Task: estimate the rev-vdW-DF2 result for the reaction Rh(hfac)(CO)2(g) + 5/3 O3(g) → Rh(s) + 5/2 CF2O(g) + 2 CO2(g) + 5/2 CO(g) + HF(g) (hfac: hexafluoroacetylacetonate) (remark: this method missed its lab check, putting depositions too far uphill).
Answer: ΔE_el for the reaction -10.66 eV, ΔG_rxn (200 °C, each gas at 1 bar) -14.78 eV, ΔG_rxn (300 °C, each gas at 1 bar) -15.59 eV and ΔG_rxn (400 °C, each gas at 1 bar) -16.39 eV

Q: What does optB88-vdW//rev-vdW-DF2 give for the reaction Zn(C2H5)2(g) + 1/4 [CuCl]4(g) → Cu(s) + Zn(C2H5)Cl(g) + 1/2 C2H4(g) + 1/2 C2H6(g) (remark: this method missed its lab check, putting depositions too far uphill)?
A: The ΔE_el for the reaction is -1.07 eV, the ΔG_rxn (200 °C, each gas at 1 bar) is -1.51 eV, the ΔG_rxn (300 °C, each gas at 1 bar) is -1.60 eV and the ΔG_rxn (400 °C, each gas at 1 bar) is -1.69 eV.

Q: What does rev-vdW-DF2 give for the reaction Ru(dmpd)2(g) + 7/9 O3(g) → Ru(s) + 11/6 Hdmpd(g) + 7/6 CO2(g) (Hdmpd: 2,4-dimethyl-1,3-pentadiene, dmpd: 2,4-dimethylpentadienyl) (remark: this method missed its lab check, putting depositions too far uphill)?
A: The ΔE_el for the reaction is -6.66 eV, the ΔG_rxn (200 °C, each gas at 1 bar) is -7.90 eV, the ΔG_rxn (300 °C, each gas at 1 bar) is -8.17 eV and the ΔG_rxn (400 °C, each gas at 1 bar) is -8.43 eV.

Q: What does RPBE//rev-vdW-DF2 give for the reaction W((CH3)3CN)2(N(CH3)2)2(g) + 2 Zn(C2H5)2(g) → W(s) + 2 Zn(g) + 2 CH3C(CH2)CH3(g) + 4 C2H4(g) + 4 HCN(g) + 7 H2(g) (remark: this method missed its lab check, putting depositions too far uphill)?
A: The ΔE_el for the reaction is 11.17 eV, the ΔG_rxn (200 °C, each gas at 1 bar) is -1.33 eV, the ΔG_rxn (300 °C, each gas at 1 bar) is -3.50 eV and the ΔG_rxn (400 °C, each gas at 1 bar) is -5.68 eV.

Q: What does r²SCAN+rVV10//rev-vdW-DF2 give for the reaction Sc(N(CH3)2)3(g) + 1/2 Si2H6(g) → ScSi(s) + 3 CH3NCH2(g) + 3 H2(g) (remark: this method missed its lab check, putting depositions too far uphill)?
A: The ΔE_el for the reaction is 2.92 eV, the ΔG_rxn (200 °C, each gas at 1 bar) is -0.36 eV, the ΔG_rxn (300 °C, each gas at 1 bar) is -0.93 eV and the ΔG_rxn (400 °C, each gas at 1 bar) is -1.51 eV.

Task: estimate the RPBE//rev-vdW-DF2 result for the reaction Mo(PF3)6(g) + 4 Si2Cl6(g) → MoSi2(s) + 6 SiCl4(g) + 6 PF3(g) (remark: this method missed its lab check, putting depositions too far uphill).
Answer: ΔE_el for the reaction 0.00 eV, ΔG_rxn (200 °C, each gas at 1 bar) -5.48 eV, ΔG_rxn (300 °C, each gas at 1 bar) -6.50 eV and ΔG_rxn (400 °C, each gas at 1 bar) -7.49 eV

Task: estimate the rev-vdW-DF2 result for the reaction Ir(CH2CHCH2)(CO)3(g) + 3/4 N2H4(g) → Ir(s) + 3/2 C2H4(g) + 3 CO(g) + H2(g) + 3/4 N2(g) (remark: this method missed its lab check, putting depositions too far uphill).
Answer: ΔE_el for the reaction 1.92 eV, ΔG_rxn (200 °C, each gas at 1 bar) -1.55 eV, ΔG_rxn (300 °C, each gas at 1 bar) -2.17 eV and ΔG_rxn (400 °C, each gas at 1 bar) -2.78 eV

Task: estimate the rev-vdW-DF2 result for the reaction Ni(Me-amd)2(g) → Ni(s) + 1/2 C2H4(g) + 4 HCN(g) + 3 CH4(g) (Me-amd: N,N'-dimethylacetamidinate) (remark: this method missed its lab check, putting depositions too far uphill).
Answer: ΔE_el for the reaction 3.58 eV, ΔG_rxn (200 °C, each gas at 1 bar) -1.58 eV, ΔG_rxn (300 °C, each gas at 1 bar) -2.53 eV and ΔG_rxn (400 °C, each gas at 1 bar) -3.48 eV

Q: What does r²SCAN+rVV10//rev-vdW-DF2 give for the reaction Mo(CH2CHCH2)Cp(CO)2(g) + 7 N2H4(g) → Mo(s) + CH3CHCH2(g) + 5 HCN(g) + 2 CO(g) + 9 NH3(g) (remark: this method missed its lab check, putting depositions too far uphill)?
A: The ΔE_el for the reaction is -1.21 eV, the ΔG_rxn (200 °C, each gas at 1 bar) is -8.87 eV, the ΔG_rxn (300 °C, each gas at 1 bar) is -10.29 eV and the ΔG_rxn (400 °C, each gas at 1 bar) is -11.69 eV.

Q: What does optB88-vdW//rev-vdW-DF2 give for the reaction Ni(CH2CHCH2)Cp(g) + 2 Al(CH3)3(g) → NiAl(s) + 1/8 Al(CH3)2Cp(g) + 7/8 Al(CH2CHCH2)(CH3)2(g) + CpH(g) + 15/8 C2H4(g) + 7/4 H2(g) (remark: this method missed its lab check, putting depositions too far uphill)?
A: The ΔE_el for the reaction is 0.26 eV, the ΔG_rxn (200 °C, each gas at 1 bar) is -1.28 eV, the ΔG_rxn (300 °C, each gas at 1 bar) is -1.54 eV and the ΔG_rxn (400 °C, each gas at 1 bar) is -1.80 eV.

Task: estimate the r²SCAN+rVV10//rev-vdW-DF2 result for the reaction Pt(CH3)2(CO)2(g) → Pt(s) + 1/3 C2H2(g) + 2 CO(g) + 4/3 CH4(g) (remark: this method missed its lab check, putting depositions too far uphill).
Answer: ΔE_el for the reaction 0.78 eV, ΔG_rxn (200 °C, each gas at 1 bar) -0.97 eV, ΔG_rxn (300 °C, each gas at 1 bar) -1.30 eV and ΔG_rxn (400 °C, each gas at 1 bar) -1.62 eV

Task: estimate the RPBE//rev-vdW-DF2 result for the reaction TiF4(g) + 4 SiH2Cl2(g) → TiSi2(s) + 2 SiF2(g) + 8 HCl(g) (remark: this method missed its lab check, putting depositions too far uphill).
Answer: ΔE_el for the reaction 8.04 eV, ΔG_rxn (200 °C, each gas at 1 bar) 4.75 eV, ΔG_rxn (300 °C, each gas at 1 bar) 4.11 eV and ΔG_rxn (400 °C, each gas at 1 bar) 3.46 eV

Q: What does optB88-vdW//rev-vdW-DF2 give for the conversion of 5 gaseous Ti(N(CH₃)₂)4 and 6 gaseous Si₂Cl₆ into solid Ti₅Si₃, 9 gaseous SiCl₄, 20 gaseous CH₃NCH₂ and 10 gaseous H₂ (remark: this method missed its lab check, putting depositions too far uphill)?
A: The ΔE_el for the reaction is 27.55 eV, the ΔG_rxn (200 °C, each gas at 1 bar) is 5.67 eV, the ΔG_rxn (300 °C, each gas at 1 bar) is 1.86 eV and the ΔG_rxn (400 °C, each gas at 1 bar) is -1.96 eV.

Q: What does rev-vdW-DF2 give for the reaction 1/2 [CoCl2]2(g) + SiH4(g) → Co(s) + SiCl2(g) + 2 H2(g) (remark: this method missed its lab check, putting depositions too far uphill)?
A: The ΔE_el for the reaction is -0.92 eV, the ΔG_rxn (200 °C, each gas at 1 bar) is -1.78 eV, the ΔG_rxn (300 °C, each gas at 1 bar) is -1.94 eV and the ΔG_rxn (400 °C, each gas at 1 bar) is -2.11 eV.

Task: estimate the rev-vdW-DF2 result for the net deposition reaction 5 MoI₄(gas) + 16 SiH₂I₂(gas) = Mo₅Si₃(solid) + 13 SiI₄(gas) + 16 H₂(gas) (remark: this method missed its lab check, putting depositions too far uphill).
Answer: ΔE_el for the reaction -12.22 eV, ΔG_rxn (200 °C, each gas at 1 bar) -14.34 eV, ΔG_rxn (300 °C, each gas at 1 bar) -14.69 eV and ΔG_rxn (400 °C, each gas at 1 bar) -15.06 eV

Q: What does RPBE//rev-vdW-DF2 give for the reaction Al(CH3CH(CH2)CH3)3(g) + RuCp2(g) → RuAl(s) + 23/8 CH3C(CH2)CH3(g) + 7/2 CH3CCH(g) (remark: this method missed its lab check, putting depositions too far uphill)?
A: The ΔE_el for the reaction is 4.07 eV, the ΔG_rxn (200 °C, each gas at 1 bar) is -0.18 eV, the ΔG_rxn (300 °C, each gas at 1 bar) is -0.99 eV and the ΔG_rxn (400 °C, each gas at 1 bar) is -1.79 eV.

Q: What does RPBE//rev-vdW-DF2 give for the reaction Zr(CH3O)(MeCp)2(CH3)(g) + 2 SiHCl3(g) + H2(g) → ZrSi2(s) + MeCpH(g) + cyclo[C(CH2)CHCHCHCH](g) + 1/2 C2H4(g) + HCHO(g) + 6 HCl(g) (MeCpH: 1-methylcyclopentadiene) (remark: this method missed its lab check, putting depositions too far uphill)?
A: The ΔE_el for the reaction is 7.98 eV, the ΔG_rxn (200 °C, each gas at 1 bar) is 3.80 eV, the ΔG_rxn (300 °C, each gas at 1 bar) is 3.03 eV and the ΔG_rxn (400 °C, each gas at 1 bar) is 2.26 eV.